DFT results

| Formula | Case | Functional | Remark | Result |
|---|---|---|---|---|
| CCHCHC adsorbed on Ru(0001) | - | rev-vdW-DF2 | - | q_ads (Bader) -0.99 e; ΔΦ_ads at an area of 1.02 nm² per adsorbate -0.34 eV; highest adsorbate normal-mode frequency (harmonic approximation) 3058 cm^-1 |
| (2,4-dimethylpentadienyl)(ethylcyclopentadienyl)ruthenium adsorbed on amorphous SiO2 with 4.1 F per nm² | coverage 0.69 per nm², intact | r²SCAN+rVV10 | one small patch, and a learned potential made the glass; the surface is metastable, as it has a lower form | adsorbate net charge from Bader analysis 0.04 e; VL shift upon adsorption -0.19 eV |
| Al(CH₃)I adsorbed on the Mo(111) surface | - | rev-vdW-DF2 | some starts fell apart, so it may be short-lived | q_ads (Bader) -0.10 e; ΔΦ_ads at an area of 1.2 nm² per adsorbate -0.03 eV; highest adsorbate normal-mode frequency (harmonic approximation) 2969 cm^-1 |